Crystal & Symmetry & System & Functional & Remark & Result \\
\hline
In1 N1 Ti2 & #194 & Ag substitutional on Ti (Ag$_\text{Ti}$), 1 in 16 & SCAN+rVV10 & - & mean density of states in a window of roughly ±0.4 eV centred on E$_F$ 0.478 states/eV per atom \\
Ga2Al2P3As & Cmm2 & - & DSH & - & calculated widest gap in the density of states around E$_F$ 2.103 eV; calculated HOMO-LUMO gap 2.103 eV \\
(11-20) P4 Sn3 surface & #166 & 6.1 Å film & r2SCAN meta-GGA & - & mean density of states in a window of roughly ±0.2 eV centred on E$_F$ 0.364 states/eV per atom \\
K5AuCl4 & C2/m & (010) surface, 6.7 Å film & HSE06 hybrid DFT & - & ionisation energy 4.91 eV \\
(11-20) Al2 Ga1 Ni4 Y1 surface & #166 & 6.0 Å film & HSE06 hybrid DFT & doubtful: it includes the strain energy of another functional's geometry & E$_{surf}$ 1.66 J/m2 \\
(110) K1 Na1 O2 Zn1 surface & #15 & 9.7 Å film & r2SCAN+D4 & - & electron affinity χ 1.08 eV \\
Y2PdGa2 & C2/m & - & DFT (PBEsol) & - & lowest zone-center optical phonon frequency (negative if imaginary) 71.87 cm^-1 \\
Ca2MgPd2 & Immm & (100) surface, 8.6 Å film & mBEEF & - & mean density of states in a window of roughly ±0.2 eV centred on E$_F$ 0.492 states/eV per atom \\
In2ZrTiF10 & Cm & - & HSE06 hybrid DFT & doubtful: it includes the strain energy of another functional's geometry & ΔH$_{mix}$ relative to InTiF$_5$ (Imm2) and InZrF$_5$ (Imm2) -1.395 meV per atom \\
(110) Co1 Ni1 Pt2 surface & #123 & 3.8 Å film & r2SCAN meta-GGA & - & spin polarization around the Fermi energy -63.52 %; largest local magnetic moment (spin contribution) 2.272 μB \\
(110) Ca3 In4 Mg1 surface & #123 & 10.5 Å film & HSEsol & doubtful: the cells may differ in a second way, such as a distortion that only some of them made, so their differences needn't come from the stated change & mean density of states in a window of roughly ±0.2 eV centred on E$_F$ 0.405 states/eV per atom \\
Ag2Al & P21/m & (010) surface, 8.9 Å film & PET-OMat-S (machine-learned potential) & - & E$_{surf}$ 0.88 J/m2 \\